Calculated properties

| crystal | case | theory | remark | log10 of the uptake rate on W(110) over that on SiO2 (150 °C) |
|---|---|---|---|---|
| bare W(110) vs. a-SiO₂ (4.1 OH/nm²) | initial uptake of methoxo(methyl)bis(methylcyclopentadienyl)hafnium after the inhibitor acetic acid (100 Pa; a full layer wherever it stays), partial pressure of the precursor: 10 Pa | transition-state theory on optB88-vdW//r2SCAN+rVV10 (no better than guessing on published processes) | r2SCAN+rVV10 missed its lab check on sticking probabilities; first steps on ideal surfaces, not a film's selectivity; one patch of a glass that a learned potential made; the reference surface relaxed to a lower form; the slab has a lower form; this approach missed its lab check on selectivity; uptake on SiO2 may be too low; uptake on W(110) is rough | -41.8 |